First-principles data

With r2SCAN+rVV10, we obtain for RbAgAl2I8 (P-3) a theoretical electronic band gap of 3.09 eV.
Calculations on LaSr₂LiTe₄ (P2/m) with r2SCAN+rVV10 yield an electron DOS mass mde of 0.67 mₑ, a conduction band effective density of states Nc at 300 K of 1.4e+19 cm^-3, an energy separation to the next conduction band of 1.28 eV, an effective mass of holes of 0.89 mₑ, a mdh* of 1.2 mₑ and an effective density of states in the valence band at 300 K of 3.5e+19 cm^-3.